{"compound": "orthorhombic Zr2RhP", "space_group": "Amm2", "method": "HSE06", "lowest ω_opt(Γ) (< 0 if imaginary) [cm⁻¹]": 136.8}
{"compound": "orthorhombic Ti2Mo2CN", "space_group": "Imm2", "method": "PBEsol", "remark": "without LO-TO splitting", "top zone-centre optical mode [cm⁻¹]": 697}
{"compound": "monoclinic tellurium disulfide", "space_group": "C2", "method": "LDA", "theoretical bandgap energy [eV]": 1.2}
{"compound": "rhombohedral Sc3S2", "space_group": "R-3m", "system": "under +4.5% shear between [11-20] and [0001]", "method": "r2SCAN+rVV10", "DOS within ~0.2 eV of E_F [states/eV per atom]": 0.855}
{"compound": "orthorhombic Ga5N2P2As", "space_group": "Imm2", "method": "PBEsol", "average volume per atom [Å^3/atom]": 17}
{"compound": "trigonal SnPt2S4Se2", "space_group": "P3m1", "method": "HSE06+D3(BJ)", "B_0 [GPa]": 57}
{"compound": "Ti3CuAl2", "space_group": "P2/m", "method": "PET-OMat-S (machine-learned potential)", "formation enthalpy [eV/atom]": -0.3}
{"compound": "tetragonal Mg2Sc2Cu", "space_group": "I4/mmm", "system": "under uniaxial strain of -0.5% in the [100] direction", "method": "PBEsol", "DOS within ~0.2 eV of E_F [states/eV per atom]": 0.889}